## L10 NiAu, magnetic ordering: ferromagnetic
PBE results
mean atomic volume: 14.4 Å³ per atom

## TiTaC2 (space group R-3m, #166)
PET-OMAD-S (machine-learned potential) results
mean atomic volume: 10.4 Å³ per atom

## B20 PtAl (space group P213)
PET-OMAD-S (machine-learned potential) results
mean atomic volume: 14.4 Å³ per atom

## WTiO4 (space group Pmmm, #47), (100) biaxial strain, ε = +3%
vdW-DF2 results
mean atomic volume: 12.0 Å³ per atom